* Ta₃Ru₄Al (P4/mmm), (110) slab, 4.3 Å film: DFT (r2SCAN) work function 4.53 eV